First-principles data

compound	symmetry	system	theory	energy difference ΔE with respect to the unstrained lattice [meV atom⁻¹]	avg. in-plane stress (+ = tension) [GPa]
Hf2S	P63/mmc	+2.4% biaxial strain in the (10-10) plane	HSE12s+SOC	19.89	6.538